First-principles data

With r2SCAN on r2SCAN+rVV10 geometries, we obtain for a C atom (in C5H8O2; bonded to 3 H and C; one of 2 alike) of reacted acetylacetone (enol) (turned into C6H11O2 (with CH3 from the slab, on Si)) on a-SiO2 with CH3 bonded to surface Si at 4.1 groups/nm² (at a coverage of 0.69/nm²) (remark: one small patch, and a learned potential made the glass; other products may be lower) a C Bader charge (ground state) of 0.07 e, a Bader charge on core-ionised C, counting the hole's positive charge of -1.08 e, a Bader electrons gained by the adsorbate upon core-hole creation (overestimates the charge transfer) of 0.16 and a range (max − min) of C 1s shifts over like atoms in the initial-state approximation of 0.20 eV.